When the C_O–C_O complex in c-In₂O₃ (charge +4, C1 symmetry, local vibrational mode: the highest of 6 found about its light atoms, shared by the defect's C and C) is calculated with r2SCAN (remark: its lab check passed, but had no case like this; further local modes may be missing), the wave number within the harmonic approximation is 1407 cm⁻¹ and the harmonic frequency with both ¹²C atoms of the defect replaced by ¹³C is 1353 cm⁻¹.
When the reaction HfCp(NMe2)3 → C11H22HfN3* + H* (by C-H scission; HfCp(NMe2)3 = (cyclopentadienyl)tris(dimethylamido)hafnium) at a full inhibitor layer of pivalic acid (bound by tBuCOOH → C5H9O2* + ½ H2; 3.4 per nm²) on clean (111) facet of Cu (1.48 nm² supercell, gas pressure 10 Pa) is calculated with transition-state theory on r²SCAN+rVV10 (remark: not checked against measurements; a product has no bond to the surface, and might desorb; an unconfirmed saddle; assumes that the H is carried off; the inhibitors move aside, over an unknown barrier; with estimated vibrations), the lg(r_net / s⁻¹) per site, competing pathways excluded, T = 150 °C is -12.2, the lg(r_net / s⁻¹) per site, competing pathways excluded, T = 250 °C is -10.4 and the lg(r_net / s⁻¹) per site, competing pathways excluded, T = 350 °C is -9.1.
We ran r2SCAN on a Ga atom (bonded to 4 O at 1.80 to 1.87 Å) in non-crystalline In-Ga oxide of metal composition In:Ga = 1:2 (quenched structure 2, no defects) (remark: such values missed their lab check; a learned potential made the glass) and found that its ⁷¹Ga C_Q is -12.0 MHz and its quadrupolar asymmetry is 0.56.
We ran harmonic transition-state theory on r²SCAN+rVV10//rev-vdW-DF2 on the reaction SiH* → H* + Si* on Si-terminated Mo3Si(110) (remark: the same calculation in rev-vdW-DF2 missed its lab check on barriers) and found that its log10 k_fwd (s⁻¹) at 200 °C is 9.2, its log10 k_fwd (s⁻¹) at 300 °C is 9.9, its log10 k_fwd (s⁻¹) at 400 °C is 10.3 and its log10 of the reverse rate constant in s⁻¹ at 300 °C, per site at unit coverages is 10.2.
When the reaction Si-CH3 + CH3OH → Si-OCH3 + CH4 of one molecule with one Si-CH3 bond in hydrogenated amorphous silicon carbonitride (a-SiCN:H, 39 at.% H, Si₃₆N₂₂C₂₈H₅₄ cell) (at the bond with the lowest-energy activated complex found) is calculated with rev-vdW-DF2 on r²SCAN+rVV10 geometries (remark: barely checked against measurements; the glass is a bond-switching model; probably about 0.2 eV too low, to judge by coupled cluster on molecules), the barrier to reaction from the molecule's energetically most favourable state beside the bond is 1.61 eV.
We ran r²SCAN+rVV10 on a free-standing (100) slab of polar orthorhombic (Pca21) HfO₂ with 6 cation layers (top and bottom surfaces each with 1 adsorbed NH₃ per 25 Å² cell, polar direction c) (remark: not checked against measurements; sensitive to the arrangement of H) and found that its vertical distance from cation layer 1 to cation layer 2, counted from the face where the vacuum level is higher is 2.615 Å, its vertical distance from cation layer 2 to cation layer 3, counted from the face where the vacuum level is higher is 2.625 Å, its vertical distance from cation layer 3 to cation layer 4, counted from the face where the vacuum level is higher is 2.623 Å, its vertical distance from cation layer 4 to cation layer 5, counted from the face where the vacuum level is higher is 2.631 Å and its vertical distance from cation layer 5 to cation layer 6, counted from the face where the vacuum level is higher is 2.646 Å.
When the reaction N-SiH2(NEt2)* + N → N-SiH(NEt2)* + NH (hydrogen abstraction by a radical; following N-H* + SiH2(NEt2)2 → N-SiH2(NEt2)* + HNEt2; the grafted Si is bonded to one NH of the surface) on β-Si₃N₄(0001) surface with 6.0 NH₂/nm² and 6.0 NH/nm² (1.50 nm² surface cell) is calculated with HSE06-D3(BJ)//r²SCAN+rVV10, the calculated band gap of the thin slab before the reaction step (surface states included) is 4.20 eV, the highest occupied orbital energy E_HOMO of the unreacted slab (vacuum level at zero) is -4.97 eV, the vacuum-referenced LUMO level of the slab prior to the reaction is -0.77 eV, the calculated band gap of the thin slab at the transition state (surface states included) is 2.49 eV, the calculated thin-slab band gap including surface states after the reaction and removal of any gaseous product is 2.65 eV and the post-reaction HOMO level of the slab relative to E_vac (any gaseous by-product removed) is -4.19 eV.
We ran scalar-relativistic CCSD(T) on an isolated pair of neutral Ga and Ta atoms (lowest electronic state found, spin-unrestricted) (remark: unlike r2SCAN's) and found that its number of spin-up minus spin-down electrons with the atoms 1.6 Å apart is 0.00, its number of spin-up minus spin-down electrons with the atoms 2 Å apart is 0.00 and its number of spin-up minus spin-down electrons with the atoms 2.2 Å apart is 4.
When an H atom (neighbours Zn at 1.69 Å (which has 3 O), In at 1.95 Å (4 O); nearest O at 2.68 and 2.75 Å) at an O vacancy holding one H (charge +1; as H on metal; the missing O was bonded to 3 In and 1 Zn; nearest metals Zn at 1.8 Å, In at 2.2 Å, In at 2.4 Å, In at 2.6 Å and In at 3.2 Å) in amorphous multicomponent oxide with In, Ga and Zn cations in a mole ratio of 2:1:2 is calculated with HSE06 on r²SCAN geometries (remark: such values missed their lab check, which had only other elements; a learned potential made the glass), the C_Q(²H) is -0.040 MHz and the quadrupolar asymmetry is 0.87.
We ran rev-vdW-DF2 on MoOI₂ adsorbed on the Mo (321) facet (remark: a bond is so stretched that an adsorbate may be little more than its pieces; some starts fell apart, so it may be short-lived) and found that its shortest Mo(adsorbate)–Mo(surface) bond length is 2.43 Å, its shortest adsorbate-to-substrate I–Mo bond distance is 2.84 Å, its shortest adsorbate-to-substrate O–Mo bond distance is 2.02 Å, its d(Mo–I) in the adsorbate is 3.34 Å and its d(Mo–O) in the adsorbate is 2.05 Å.
We ran HSE06 on Sb_Zr in m-ZrO₂ (0 charge state, S = 1/2, symmetry close to C1) (remark: this charge is never the stable one) and found that its net unpaired spin on all oxygen atoms combined is 0.61 electrons, its net unpaired spin on all antimony atoms combined is 0.34 electrons and its net unpaired spin on all zirconium atoms combined is 0.06 electrons.
We ran r²SCAN+rVV10 on CH₃F on clean Ge(100)-p(2×2) with buckled dimers (molecularly adsorbed at 0.78 per nm²) (remark: this method missed its lab check) and found that its adsorption energy, negative when adsorption is favourable is -0.43 eV.
When Se-substitutional C in freestanding ML 1T-ZrSe₂ is calculated with r²SCAN+rVV10 (remark: depends on the cell's size; a carrier spreads over the cell; a lower bound, as the guest's own compounds aren't counted; not checked against measurements), the E_form (neutral), Zr-rich, C from graphite is 2.29 eV and the E_form (neutral), Se-rich, C from graphite is 4.53 eV.
We ran HSE06 on r²SCAN geometries on an O atom (bonded to 2 In and 1 Zn; to 2 In and 2 Zn without the defect; 1.49 Å from the defect) at interstitial H (charge -1; as a hydroxyl; nearest metals Zn at 2.2 Å, Zn at 2.3 Å, Zn at 2.4 Å, Zn at 2.6 Å and In at 2.8 Å) in non-crystalline In-Zn oxide of metal composition In:Zn = 1:3 (remark: such values missed their lab check; a learned potential made the glass; it may ionize in a larger cell; metals trap two of the electrons, and in HSE06 such forms are almost never as stable as charge +1) and found that its NQCC C_Q for ¹⁷O is 4.54 MHz.
When C_Ga at the As core of the 90° Shockley partial dislocation in cubic GaAs (space group F4̄3m) (Burgers vector 1/6⟨112⟩, line along ⟨110⟩, glide plane (111), core structure: glide set, with the double-period reconstruction, one defect per 16.0 Å of line) is calculated with r2SCAN (remark: not checked against measurements), the bulk defect level (+1/0) above E_v is 0.85 eV.
When AlF₃(a) → AlF₂(a) + F(a) on the W(110) facet is calculated with harmonic transition-state theory on optB88-vdW//rev-vdW-DF2 (remark: the same calculation in rev-vdW-DF2 missed its lab check on barriers), the log10 k_fwd (s⁻¹) at 200 °C is 6.2, the log10 k_fwd (s⁻¹) at 300 °C is 7.3, the log10 k_fwd (s⁻¹) at 400 °C is 8.1, the log10 of the reverse rate constant in s⁻¹ at 300 °C, per site at unit coverages is 11.2 and the base-10 logarithm of the reactive sticking coefficient at 300 °C is 0.0.
We ran ωB97X-D3(BJ) on gaseous SiMe2(OSiH3)⁻ (singlet, anion of: dimethyl(siloxo)silicon) and found that its E_ZPE is 2.776 eV.
When Nb on the Ti site at the 180° ferroelectric domain wall on the (100) plane in tetragonal PbTiO₃ (a and b locked to those of SrTiO₃, defect with q = +1 at (0.5, 0.5, 0.5) (non-polar parent cell, fractional), A_wall = 145 Å² per defect) is calculated with r²SCAN+rVV10, the shortest Nb bond length at the most stable site at the domain wall is 1.87 Å, the QTAIM (Bader) net charge of Nb at its lowest-energy position at the domain wall is 2.84 e, the shortest Nb bond length in the preferred domain is 1.83 Å and the net Bader charge of Nb in the lower-energy domain is 2.83 e.
When Mn solute at the CSL-matched Cu(111)‖Ti(0001) interface (area per solute 0.66 nm², surface cell ratio 4:3, relative rotation 30°, residual Ti strain -0.6% / -0.6%) is calculated with r2SCAN (remark: this method missed its lab check; an idealized interface, with no sites tried inside the Ti; the conductor would break within itself first), the effect of solute on work of separation, per solute atom, Rice-Wang (positive = cohesion-enhancing, negative = embrittling), Cu-side fracture surface carrying the solute is -0.14 eV and the solute-induced change in work of separation, with the solute on the Cu side after fracture is -0.03 J m-2.
We ran optB88-vdW//r²SCAN+rVV10 on the reaction MoOF4 → MoOF3* + F* on clean (0001) facet of Ru (1.01 nm² surface unit cell) (remark: r2SCAN+rVV10 missed its lab check on barriers; a higher saddle may lie on the way) and found that its apparent barrier (transition state vs. separated reactants) is -1.74 eV.
We ran ωB97M-V//ωB97X-D3(BJ) on gaseous FeCl(CO)2 (name: dicarbonylchloroiron) (remark: a ground state's spin is unsure) and found that its cation relaxation energy (E_relaxed − E_neutral geometry) is -0.52 eV.
We ran r²SCAN+rVV10 on the reaction O-SnMe3* + H2O → O-SnMe2(OH)* + CH4 (co-reactant's ligand exchange; following O-H* + SnMe4 → O-SnMe3* + CH4; the grafted Sn is bonded to one O of the surface) on amorphous InGaZnO4 with 6.9 OH per nm² (1.16 nm² cell) (remark: one patch of a glass that a learned potential made) and found that its TS distance between the H and C atoms that become bonded is 1.46 Å, its TS distance between the Sn and O atoms that become bonded is 2.15 Å, its d(O–H) at the TS (bond cleaved) is 1.18 Å, its d(Sn–C) at the TS (bond cleaved) is 2.50 Å and its lower bound on the imaginary vibrational wavenumber of the transition state is 1238 cm⁻¹.
We ran r²SCAN+rVV10 on a C atom (bonded to 3 H and C) of intact adsorbed EtSH on pristine (0001) facet of α-phase Al₂O₃ (adsorbed at an areal density of 0.73/nm²) and found that its bond distance R(C–H) is 1.09 Å, its C–C bond length is 1.52 Å and its vertical position with respect to the top non-H surface atom prior to adsorption is 3.0 Å.
We ran TASK on r²SCAN geometries on Ge (Fd-3m) with In on 3.12% of the Ge sites (1.4×10²¹ cm⁻³) (periodic array of neutral dopants, at the undoped r2SCAN lattice, no spin-orbit coupling, conduction band edge taken at L) (remark: not checked against measurements) and found that its doping-induced shift of the lowest level of the split conduction band edge is 0.051 eV, its spectral weight carried by the lowest level arising from the conduction-band-edge splitting is 72 %, its dopant-induced shift of the second-lowest CBM sublevel is 0.404 eV and its unfolding weight of the second CBM sublevel in order of increasing energy is 18 %.
We ran r²SCAN+rVV10 on H2 adsorbed on amorphous SiO2 with 4.1 OH per nm², carrying the product of O-H* + Ru(C6H6)(chd) → O-Ru(C6H6)(chd·H)* (1.45 nm² surface unit cell) (remark: one patch of a glass that a learned potential made; the precursor's own reaction is doubtful; the reference surface relaxed to a lower form; the slab has a lower form) and found that its minimum adsorbate–surface H–H distance is 2.08 Å and its net Bader charge on the adsorbed molecule is 0.01 e.
When a Ga atom (neighbours O at 1.83, 1.83 and 1.90 Å; nearest metal Zn at 2.79 Å; 1.55 Å from the defect) with the most spin in its sphere at an O vacancy (charge +1; the missing O was bonded to 1 Ga and 3 Zn; nearest metals Ga at 1.6 Å, Zn at 2.0 Å, Zn at 2.0 Å, Zn at 2.6 Å and Zn at 3.5 Å) in amorphous multicomponent oxide with In, Ga and Zn cations in a mole ratio of 1:3:6 is calculated with r2SCAN (remark: not checked against measurements; a learned potential made the glass; this method's Ga and In couplings were 30 to 70% too small in two measured radicals; the isotropic part lacks core polarization; this form is never the stable one in HSE06), the a_iso for ⁶⁹Ga is 1636 MHz, the ⁶⁹Ga hyperfine tensor principal component with the smallest absolute value is 1563 MHz, the intermediate-magnitude principal value of the ⁶⁹Ga hyperfine tensor is 1563 MHz and the principal ⁶⁹Ga hyperfine coupling constant of largest magnitude is 1781 MHz.
We ran CCSD(T)//ωB97X-D3(BJ) on the gas-phase dipolar dissociation e⁻ + Fe(CO)₃ → Fe(CO)₂⁻ + CO⁺ + e⁻ (remark: not checked against measurements; spin-contaminated; a ground state's spin is unsure) and found that its thermodynamic threshold energy at 0 K is 14.52 eV.
When Zn-doped GaN (P63mc, 2.08% of Ga sites substituted, 9.2×10²⁰ cm⁻³) (neutral dopants arranged periodically, fixed undoped r2SCAN cell, without spin-orbit interaction) is calculated with HSE06 on r²SCAN geometries (remark: this method missed its lab check), the calculated band gap change of the undoped host at the same hole concentration in a jellium background is -0.029 eV, the optical gap widening in a charged cell of the undoped host with as many holes and a uniform negative background is 0.226 eV, the optical effective mass of the undoped host with the same number of holes in a jellium background is 1.30 m₀ and the unscreened plasma energy E_p of the host crystal with the same hole density compensated by jellium instead of dopant ions is 0.985 eV.
When a C atom (bonded to H, 2 C and Hf; one of 2 alike) of intact adsorbed HfCp(NMe2)3 on bare C54-phase TiSi₂(001) (adsorbed at an areal density of 0.64/nm²) is calculated with RPBE ΔSCF on r²SCAN+rVV10 geometries (remark: its lab check passed, but had no case like this; the thin slab distorts; the surface is metastable, as it has a lower form; partly dissociated, with a bond stretched by over 18%), the C 1s BE (vs. E_F, one-point calibration to experiment) is 284.30 eV.
When the Zn_Si–In_Si complex in Si (charge 0, spin 1/2, about Cs symmetry, nucleus: Si with 3 Si at 2.32 to 2.36 Å and 1 In at 2.54 Å, 4.56 Å from the atom with the most spin, mean of 2 alike) is calculated with r²SCAN on HSE06 geometries (remark: the cell is far too small for this state), the atomic spin population (Voronoi partitioning) is 0.040 electrons.
We ran r²SCAN+rVV10 on one Ag atom on free-standing graphene with a six-atom hole (one ring) (where it lands, in a periodic sheet of 66 atoms) and found that its φ on the metal-atom side is 4.67 eV.
When O interstitial in an amorphous In-Ga mixed oxide (In:Ga = 1:5 by moles of metal) (mean over 6 sites with 3 Ga around the defect's anion, Fermi level at the conduction band minimum, against ½O2) is calculated with HSE06 (remark: a learned potential made the glass; not checked against measurements, and a related check on crystals missed), the charged-state formation energy (q = -2) is -1.71 eV.